1. tetragonal Cu2ZnBr4 in P-42m, #111: AM05 lowest optical phonon at the zone centre (negative if imaginary) 43.00 cm⁻¹
2. monoclinic ordered CsAcSe0.5S1.5 in Pm, #6: PBEsol lowest optical phonon at the zone centre (negative if imaginary) 40.65 cm⁻¹, mean electronic relative permittivity 4.759, long-wavelength refractive index (mean over directions) 2.181
3. trigonal Y2CN2O2 in P-3m1, #164, on the lattice of Lu2CN2O2: PBEsol lowest optical phonon at the zone centre (negative if imaginary) 117.6 cm⁻¹, mean electronic relative permittivity 4.195, long-wavelength refractive index (mean over directions) 2.048, birefringence (extraordinary less ordinary index) 0.312
4. BaSrCa2O2Te2 in P3m1: r²SCAN+D4 lowest optical phonon at the zone centre (negative if imaginary) 47.82 cm⁻¹, mean electronic relative permittivity 4.287, long-wavelength refractive index (mean over directions) 2.070, birefringence (extraordinary less ordinary index) -0.025
5. L12 FePd3, +4.5% biaxial strain in the (110) plane: SevenNet-l3i5 (machine-learned potential) lowest optical phonon at the zone centre (negative if imaginary) 61.72 cm⁻¹
6. tetragonal VMnAl in I4mm, #107: r2SCAN lowest optical phonon at the zone centre (negative if imaginary) 232.2 cm⁻¹
7. beta-MoGe2 in I4/mmm, +1.6% uniaxial strain along [001]: r2SCAN lowest optical phonon at the zone centre (negative if imaginary) 185.3 cm⁻¹
8. B11 TiAu in P4/nmm, #129: PET-OMat-S (machine-learned potential) lowest optical phonon at the zone centre (negative if imaginary) 94.55 cm⁻¹
9. hexagonal NaBrF2 in P63/mmc, #194: LDA lowest optical phonon at the zone centre (negative if imaginary) -48.24 cm⁻¹
10. In2Ga2SSe3 in Pm, -2% biaxial strain in the (001) plane: HSE06+D3(BJ) lowest optical phonon at the zone centre (negative if imaginary) 49.31 cm⁻¹
11. tetragonal Cd2GeS4 in I-4, #82: HSE06 lowest optical phonon at the zone centre (negative if imaginary) 66.06 cm⁻¹
12. tetragonal Rb2TlPO4 in I-42m, #121: r2SCAN lowest optical phonon at the zone centre (negative if imaginary) -60.30 cm⁻¹
13. orthorhombic Li5CdCu4 in Cmmm, #65: PBEsol lowest optical phonon at the zone centre (negative if imaginary) 57.57 cm⁻¹
14. tetragonal Fe2Pd3Cu in P4/mmm, #123: HSE06 (remark: doubtful: the run may have ended in a false, metastable or unconverged electronic or spin state) lowest optical phonon at the zone centre (negative if imaginary) -217.5 cm⁻¹
15. triclinic ordered MgAs0.5P3.5 in P1, #1, -2% biaxial strain in the (001) plane: r2SCAN lowest optical phonon at the zone centre (negative if imaginary) 124.5 cm⁻¹
16. rhombohedral InAu2Sb in R-3m, #166, +2.4% uniaxial strain along [1-100], other dimensions held: PBEsol lowest optical phonon at the zone centre (negative if imaginary) 70.96 cm⁻¹